orthorhombic MgBaF4 [Cmc21, No. 36], copper replacing magnesium (Cu(Mg)), 1 out of 4 by MS-PBEl (remark: doubtful: it includes the strain energy of another functional's geometry) -> substitution energy 5.87 eV